Calculated properties

| formula | space group | functional | result |
|---|---|---|---|
| Mg1 Se5 Sr4 | R-3m | revTPSS | calculated direct gap E_g,dir 2.619 eV |
| Cr1 K2 O2 | P-3m1 | BLYP | net spin moment 0.60 μ_B/atom |